Task: estimate the r2SCAN+rVV10//rev-vdW-DF2 result for the reaction 3 MoO2Br2(g) + 12 SiH3Cl(g) → MoSi2(s) + 2 MoOBr3(g) + 6 SiCl2(g) + 4 SiO(g) + 18 H2(g) (remark: this method missed its lab check, putting depositions too far uphill).
Answer: reaction energy from total electronic energies 15.03 eV, reaction free energy at 200 °C with each gas at 1 bar 5.05 eV, reaction free energy at 300 °C with each gas at 1 bar 3.19 eV and reaction free energy at 400 °C with each gas at 1 bar 1.30 eV

Task: estimate the rev-vdW-DF2 result for the reaction Mo(N(CH3)2)4(g) + 2 CH3OH(g) → Mo(s) + 4 HN(CH3)2(g) + 2 HCHO(g) (remark: this method missed its lab check, putting depositions too far uphill).
Answer: reaction energy from total electronic energies 0.69 eV, reaction free energy at 200 °C with each gas at 1 bar -1.64 eV, reaction free energy at 300 °C with each gas at 1 bar -2.08 eV and reaction free energy at 400 °C with each gas at 1 bar -2.53 eV

Task: estimate the RPBE//rev-vdW-DF2 result for HfSi2(s) formation via HfCl4(g) + 2 SiH4(g) → HfSi2(s) + 2 H2(g) + 4 HCl(g) (remark: this method missed its lab check, putting depositions too far uphill).
Answer: reaction energy from total electronic energies 3.96 eV, reaction free energy at 200 °C with each gas at 1 bar 2.28 eV, reaction free energy at 300 °C with each gas at 1 bar 1.95 eV and reaction free energy at 400 °C with each gas at 1 bar 1.61 eV

Q: What does RPBE//rev-vdW-DF2 give for the reaction Co(Me-amd)2(g) + 1/2 (CH3)2NNH2(g) → Co(s) + 9/2 C2H4(g) + 11/6 N2(g) + 4/3 NH3(g) (Me-amd: N,N'-dimethylacetamidinate) (remark: this method missed its lab check, putting depositions too far uphill)?
A: The reaction energy from total electronic energies is -0.34 eV, the reaction free energy at 200 °C with each gas at 1 bar is -5.10 eV, the reaction free energy at 300 °C with each gas at 1 bar is -5.99 eV and the reaction free energy at 400 °C with each gas at 1 bar is -6.87 eV.

Task: estimate the RPBE//rev-vdW-DF2 result for the reaction Zr(N(CH3)2)3Cp(g) + Si2H6(g) → ZrSi2(s) + 3 CH3NCH2(g) + 5/2 C2H4(g) + 2 H2(g) (remark: this method missed its lab check, putting depositions too far uphill).
Answer: reaction energy from total electronic energies 2.59 eV, reaction free energy at 200 °C with each gas at 1 bar -1.39 eV, reaction free energy at 300 °C with each gas at 1 bar -2.16 eV and reaction free energy at 400 °C with each gas at 1 bar -2.93 eV

Task: estimate the RPBE//rev-vdW-DF2 result for the reaction Co(Me-amd)2(g) + 2 SiH4(g) → CoSi2(s) + 2 CH3CHNCH3(g) + 2 HCN(g) + 5 H2(g) (Me-amd: N,N'-dimethylacetamidinate) (remark: this method missed its lab check, putting depositions too far uphill).
Answer: reaction energy from total electronic energies 0.51 eV, reaction free energy at 200 °C with each gas at 1 bar -3.70 eV, reaction free energy at 300 °C with each gas at 1 bar -4.45 eV and reaction free energy at 400 °C with each gas at 1 bar -5.21 eV

Task: estimate the optB88-vdW//rev-vdW-DF2 result for the reaction Ir(acac)3(g) + 3/4 B2H6(g) → Ir(s) + 3/2 BH2OC(CH3)(CHC(CH3)(O))(g) + 3 C2H4(g) + 3/2 CO2(g) (acac: acetylacetonate) (remark: this method missed its lab check, putting depositions too far uphill).
Answer: reaction energy from total electronic energies -0.27 eV, reaction free energy at 200 °C with each gas at 1 bar -3.77 eV, reaction free energy at 300 °C with each gas at 1 bar -4.45 eV and reaction free energy at 400 °C with each gas at 1 bar -5.12 eV

Task: estimate the optB88-vdW//rev-vdW-DF2 result for the reaction Co(iPr-amd)2(g) + 2 SiHCl3(g) → CoSi(s) + 2 CH3CH(CH3)NC(CH3)NC(CH3)CH3(g) + SiCl4(g) + H2(g) + 2 HCl(g) (iPr-amd: N,N'-diisopropylacetamidinate) (remark: this method missed its lab check, putting depositions too far uphill).
Answer: reaction energy from total electronic energies 1.25 eV, reaction free energy at 200 °C with each gas at 1 bar -1.25 eV, reaction free energy at 300 °C with each gas at 1 bar -1.70 eV and reaction free energy at 400 °C with each gas at 1 bar -2.15 eV

Task: estimate the optB88-vdW//rev-vdW-DF2 result for the reaction Al(CH3)3(g) + RuO4(g) → RuAl(s) + 3 CO(g) + 9/2 H2(g) + 1/2 O2(g) (remark: this method missed its lab check, putting depositions too far uphill).
Answer: reaction energy from total electronic energies 1.07 eV, reaction free energy at 200 °C with each gas at 1 bar -3.31 eV, reaction free energy at 300 °C with each gas at 1 bar -4.05 eV and reaction free energy at 400 °C with each gas at 1 bar -4.79 eV

Task: estimate the RPBE//rev-vdW-DF2 result for the reaction Cu(hfac)(vtms)(g) + 1/2 H2(g) → Cu(s) + Hhfac(g) + vtms(g) (Hhfac: hexafluoroacetylacetone (enol), hfac: hexafluoroacetylacetonate, vtms: vinyltrimethylsilane, SiC5H12) (remark: this method missed its lab check, putting depositions too far uphill).
Answer: reaction energy from total electronic energies -0.11 eV, reaction free energy at 200 °C with each gas at 1 bar -0.63 eV, reaction free energy at 300 °C with each gas at 1 bar -0.74 eV and reaction free energy at 400 °C with each gas at 1 bar -0.85 eV

Q: What does optB88-vdW//rev-vdW-DF2 give for the reaction 2 RuAl(s) + Al(CH3CH(CH2)CH3)3(g) → Ru2Al3(s) + 21/4 C(s) + 27/4 CH4(g) (remark: this method missed its lab check, putting depositions too far uphill)?
A: The reaction energy from total electronic energies is -3.37 eV, the reaction free energy at 200 °C with each gas at 1 bar is -7.19 eV, the reaction free energy at 300 °C with each gas at 1 bar is -7.90 eV and the reaction free energy at 400 °C with each gas at 1 bar is -8.58 eV.

Task: estimate the optB88-vdW//rev-vdW-DF2 result for the reaction 3 Al(CH3)3(g) + ZrI4(g) → ZrAl3(s) + 5/2 C2H6(g) + 4 CH3I(g) (remark: this method missed its lab check, putting depositions too far uphill).
Answer: reaction energy from total electronic energies 2.20 eV, reaction free energy at 200 °C with each gas at 1 bar 1.90 eV, reaction free energy at 300 °C with each gas at 1 bar 1.80 eV and reaction free energy at 400 °C with each gas at 1 bar 1.70 eV

Task: estimate the rev-vdW-DF2 result for the reaction NiCl2(g) → NiCl2(s) (remark: this method missed its lab check, putting depositions too far uphill).
Answer: reaction energy from total electronic energies -2.03 eV, reaction free energy at 200 °C with each gas at 1 bar -1.04 eV, reaction free energy at 300 °C with each gas at 1 bar -0.84 eV and reaction free energy at 400 °C with each gas at 1 bar -0.64 eV

Q: What does rev-vdW-DF2 give for the reaction 2 CoSi2(s) + CoH(PF3)4(g) → 2 CoP2(s) + CoSi(s) + 3 SiF4(g) + 1/2 H2(g) (remark: this method missed its lab check, putting depositions too far uphill)?
A: The reaction energy from total electronic energies is -9.94 eV, the reaction free energy at 200 °C with each gas at 1 bar is -11.48 eV, the reaction free energy at 300 °C with each gas at 1 bar is -11.77 eV and the reaction free energy at 400 °C with each gas at 1 bar is -12.06 eV.

Q: What does r2SCAN+rVV10//rev-vdW-DF2 give for the reaction Pt(CH3)3Cp(g) + 71/4 O3(g) → Pt(s) + 8 CO2(g) + 21/4 H2(g) + 71/4 O2(g) + 7/4 H2O(g) (remark: this method missed its lab check, putting depositions too far uphill)?
A: The reaction energy from total electronic energies is -67.80 eV, the reaction free energy at 200 °C with each gas at 1 bar is -77.22 eV, the reaction free energy at 300 °C with each gas at 1 bar is -79.06 eV and the reaction free energy at 400 °C with each gas at 1 bar is -80.88 eV.

Task: estimate the optB88-vdW//rev-vdW-DF2 result for the reaction 2 Ni(dmap)2(g) + 7 Al(CH3CH(CH2)CH3)3(g) → Ni2Al3(s) + 4 Al(CH3CH(CH2)CH3)2(dmap)(g) + 13 CH3C(CH2)CH3(g) + 13/2 H2(g) (dmap: 1-dimethylamino-2-propoxide) (remark: this method missed its lab check, putting depositions too far uphill).
Answer: reaction energy from total electronic energies -1.97 eV, reaction free energy at 200 °C with each gas at 1 bar -13.70 eV, reaction free energy at 300 °C with each gas at 1 bar -15.77 eV and reaction free energy at 400 °C with each gas at 1 bar -17.85 eV

Q: What does rev-vdW-DF2 give for the reaction Ti(N(CH3)2)2Cl2(g) + 6 SiH3Cl(g) → TiSi2(s) + 4 SiH2Cl2(g) + 2 CH3NCH2(g) + 6 H2(g) (remark: this method missed its lab check, putting depositions too far uphill)?
A: The reaction energy from total electronic energies is 2.27 eV, the reaction free energy at 200 °C with each gas at 1 bar is -0.91 eV, the reaction free energy at 300 °C with each gas at 1 bar is -1.47 eV and the reaction free energy at 400 °C with each gas at 1 bar is -2.04 eV.

Q: What does RPBE//rev-vdW-DF2 give for the reaction Ni(CH2CHCH2)Cp(g) + 2 SiH3CH3(g) → NiSi2(s) + CpH(g) + 3/2 C2H2(g) + 7/2 H2(g) + 2 CH3(g) (remark: this method missed its lab check, putting depositions too far uphill)?
A: The reaction energy from total electronic energies is 5.81 eV, the reaction free energy at 200 °C with each gas at 1 bar is 2.14 eV, the reaction free energy at 300 °C with each gas at 1 bar is 1.48 eV and the reaction free energy at 400 °C with each gas at 1 bar is 0.82 eV.

Q: What does optB88-vdW//rev-vdW-DF2 give for the reaction 19/16 Mo5Si3(s) + MoF5(g) → 37/16 Mo3Si(s) + 5/4 SiF4(g) (remark: this method missed its lab check, putting depositions too far uphill)?
A: The reaction energy from total electronic energies is -4.86 eV, the reaction free energy at 200 °C with each gas at 1 bar is -4.71 eV, the reaction free energy at 300 °C with each gas at 1 bar is -4.69 eV and the reaction free energy at 400 °C with each gas at 1 bar is -4.66 eV.

Task: estimate the RPBE//rev-vdW-DF2 result for the reaction Ru(hfac)2(CO)2(g) + 7/2 O2(g) → Ru(s) + 5 CF2O(g) + CO2(g) + 6 CO(g) + 2 HF(g) (hfac: hexafluoroacetylacetonate) (remark: this method missed its lab check, putting depositions too far uphill).
Answer: reaction energy from total electronic energies -9.96 eV, reaction free energy at 200 °C with each gas at 1 bar -18.09 eV, reaction free energy at 300 °C with each gas at 1 bar -19.65 eV and reaction free energy at 400 °C with each gas at 1 bar -21.20 eV

Task: estimate the RPBE//rev-vdW-DF2 result for the reaction HfCl4(g) + 6 SiH2I2(g) → HfSi(s) + 3 SiI4(g) + 2 SiCl2(g) + 6 H2(g) (remark: this method missed its lab check, putting depositions too far uphill).
Answer: reaction energy from total electronic energies 4.20 eV, reaction free energy at 200 °C with each gas at 1 bar 2.19 eV, reaction free energy at 300 °C with each gas at 1 bar 1.82 eV and reaction free energy at 400 °C with each gas at 1 bar 1.44 eV

Q: What does optB88-vdW//rev-vdW-DF2 give for WF6(g) + 3 CH3CH2OH(g) → W(s) + 3 CH3CHO(g) + 6 HF(g) (remark: this method missed its lab check, putting depositions too far uphill)?
A: The reaction energy from total electronic energies is 5.76 eV, the reaction free energy at 200 °C with each gas at 1 bar is 1.82 eV, the reaction free energy at 300 °C with each gas at 1 bar is 1.09 eV and the reaction free energy at 400 °C with each gas at 1 bar is 0.36 eV.

Q: What does optB88-vdW//rev-vdW-DF2 give for the reaction Ni(dmap)2(g) + 9/2 AlH3(N(CH3)3)(g) → NiAl3(s) + 3/2 AlH2(dmap)(g) + 1/2 Hdmap(g) + 9/2 N(CH3)3(g) + 5 H2(g) (Hdmap: 1-dimethylamino-2-propanol, dmap: 1-dimethylamino-2-propoxide) (remark: this method missed its lab check, putting depositions too far uphill)?
A: The reaction energy from total electronic energies is -2.84 eV, the reaction free energy at 200 °C with each gas at 1 bar is -6.78 eV, the reaction free energy at 300 °C with each gas at 1 bar is -7.54 eV and the reaction free energy at 400 °C with each gas at 1 bar is -8.31 eV.

Task: estimate the r2SCAN+rVV10//rev-vdW-DF2 result for the reaction Rh(MeCp)(chd)(g) + 5/4 chd(g) → Rh(s) + 13/4 C6H6(g) + 11/4 H2(g) (chd: 1,3-cyclohexadiene) (remark: this method missed its lab check, putting depositions too far uphill).
Answer: reaction energy from total electronic energies -0.30 eV, reaction free energy at 200 °C with each gas at 1 bar -3.09 eV, reaction free energy at 300 °C with each gas at 1 bar -3.55 eV and reaction free energy at 400 °C with each gas at 1 bar -4.02 eV

Task: estimate the optB88-vdW//rev-vdW-DF2 result for the reaction 3 Ni(Me-amd)2(g) + SiHCl3(g) → Ni3Si(s) + 6 CH3NCCH2(g) + 6 HCN(g) + 8 H2(g) + 3 HCl(g) (Me-amd: N,N'-dimethylacetamidinate) (remark: this method missed its lab check, putting depositions too far uphill).
Answer: reaction energy from total electronic energies 18.86 eV, reaction free energy at 200 °C with each gas at 1 bar 2.82 eV, reaction free energy at 300 °C with each gas at 1 bar 0.06 eV and reaction free energy at 400 °C with each gas at 1 bar -2.72 eV

Q: What does RPBE//rev-vdW-DF2 give for the reaction Ni(Me-amd)2(g) + SiH4(g) → Ni(s) + [CH3][N]1[SiH]2[N]([CH3])[C]12[CH3](g) + C2H6(g) + 2 CH2NH(g) (Me-amd: N,N'-dimethylacetamidinate) (remark: this method missed its lab check, putting depositions too far uphill)?
A: The reaction energy from total electronic energies is -0.06 eV, the reaction free energy at 200 °C with each gas at 1 bar is -1.60 eV, the reaction free energy at 300 °C with each gas at 1 bar is -1.93 eV and the reaction free energy at 400 °C with each gas at 1 bar is -2.25 eV.

Q: What does rev-vdW-DF2 give for the reaction Ti(CH3CH(CH3)O)4(g) + 3 Al(CH3)3(g) → Al3Ti(s) + 4 CH3CHCH2(g) + 5/3 CH3CCH(g) + 4 CO(g) + 73/6 H2(g) (remark: this method missed its lab check, putting depositions too far uphill)?
A: The reaction energy from total electronic energies is 18.51 eV, the reaction free energy at 200 °C with each gas at 1 bar is 5.07 eV, the reaction free energy at 300 °C with each gas at 1 bar is 2.83 eV and the reaction free energy at 400 °C with each gas at 1 bar is 0.57 eV.

Task: estimate the optB88-vdW//rev-vdW-DF2 result for the reaction Sc(Me-amd)3(g) + 13/2 Si2Cl6(g) → ScSi(s) + 12 SiCl2(g) + 3 C2H2(g) + 6 HCN(g) + 15 HCl(g) (Me-amd: N,N'-dimethylacetamidinate) (remark: this method missed its lab check, putting depositions too far uphill).
Answer: reaction energy from total electronic energies 49.49 eV, reaction free energy at 200 °C with each gas at 1 bar 25.29 eV, reaction free energy at 300 °C with each gas at 1 bar 20.90 eV and reaction free energy at 400 °C with each gas at 1 bar 16.53 eV

Task: estimate the RPBE//rev-vdW-DF2 result for the reaction 68/5 Ti5Si3(s) + Ti(C6H6)2(g) → 51/5 Ti5Si4(s) + 6 TiH2(s) + 12 TiC(s) (remark: this method missed its lab check, putting depositions too far uphill).
Answer: reaction energy from total electronic energies -13.92 eV, reaction free energy at 200 °C with each gas at 1 bar -12.88 eV, reaction free energy at 300 °C with each gas at 1 bar -12.44 eV and reaction free energy at 400 °C with each gas at 1 bar -11.98 eV

Task: estimate the r2SCAN+rVV10//rev-vdW-DF2 result for the reaction 5 MoOCl4(g) + 13/2 Si2H6(g) → Mo5Si3(s) + 5 SiCl4(g) + 5 SiO(g) + 39/2 H2(g) (remark: this method missed its lab check, putting depositions too far uphill).
Answer: reaction energy from total electronic energies -9.05 eV, reaction free energy at 200 °C with each gas at 1 bar -19.19 eV, reaction free energy at 300 °C with each gas at 1 bar -21.10 eV and reaction free energy at 400 °C with each gas at 1 bar -23.03 eV

Q: What does r2SCAN+rVV10//rev-vdW-DF2 give for TiSi deposition via Ti(C6H6)2(g) + SiH4(g) → TiSi(s) + 2 C6H6(g) + 2 H2(g) (remark: this method missed its lab check, putting depositions too far uphill)?
A: The reaction energy from total electronic energies is -1.61 eV, the reaction free energy at 200 °C with each gas at 1 bar is -2.74 eV, the reaction free energy at 300 °C with each gas at 1 bar is -2.97 eV and the reaction free energy at 400 °C with each gas at 1 bar is -3.20 eV.

Q: What does RPBE//rev-vdW-DF2 give for the balanced reaction 5 Ti(CH3)Cl3 + 24 SiH2Cl2 → Ti5Si3 + 21 SiHCl3 + 11 H2 + 5 CH4 (solid Ti5Si3, all other species gaseous) (remark: this method missed its lab check, putting depositions too far uphill)?
A: The reaction energy from total electronic energies is -2.71 eV, the reaction free energy at 200 °C with each gas at 1 bar is -4.92 eV, the reaction free energy at 300 °C with each gas at 1 bar is -5.37 eV and the reaction free energy at 400 °C with each gas at 1 bar is -5.84 eV.